When the (100) In₅Cu₂Ba surface in Immm, #71 is calculated with r²SCAN, the work function φ is 3.89 eV. In the lab, Ni2Si (Pnma) shows a work function of 4.9 eV. When the (101) surface of Ni2Si in Pnma (no spin) is calculated with r²SCAN, the work function φ is 4.96 eV. We ran r²SCAN on the (401) Cu₄Ba₃Sb₄ surface in C2/m, #12 and found that its work function φ is 3.91 eV. When the (10-11) surface of ScRuP in P-62m is calculated with r²SCAN, the work function φ is 3.21 eV. When the (20-1) surface of Hf2Co3Ni4 in C2/m is calculated with r²SCAN, the work function φ is 4.13 eV. We ran r2SCAN+rVV10 on the (001) surface of Nb2Se in P4/nmm and found that its work function φ is 4.06 eV. In experiments on Cr3B4 (Immm), the work function is 3.14 eV (298 K). When the (112) Cr₃B₄ surface in Immm, #71 is calculated with r²SCAN, the work function φ is 4.92 eV. We ran r²SCAN on the (201) SnIr₂Dy₂ surface in P4/mbm, #127 and found that its work function φ is 3.97 eV. When the (21-32) surface of SrPd3Cu2 in P6/mmm is calculated with r2SCAN+rVV10, the work function φ is 3.96 eV. When the (100) Ni₂Co₂GdB surface in Cmmm, #65 is calculated with r²SCAN, the work function φ is 4.10 eV. We ran r²SCAN on the (112̄0) AlGa₂Fe₆ surface in P3̄m1, #164 and found that its work function φ is 4.70 eV. When the (101) surface of Ca2Au3 in Immm is calculated with r²SCAN, the work function φ is 2.98 eV. When the (031) Ti₅Ge₄ surface in Pnma, #62 is calculated with r²SCAN, the work function φ is 4.20 eV. When the (011̄2) AuCu₂ surface in P3̄m1, #164 is calculated with r²SCAN, the work function φ is 4.82 eV. When the (112) Ti₂Ge surface in I4/mcm, #140 is calculated with r²SCAN, the work function φ is 3.79 eV. We ran r²SCAN on the (012) surface of Ta2NiGe in P21/m (no spin) and found that its work function φ is 4.47 eV.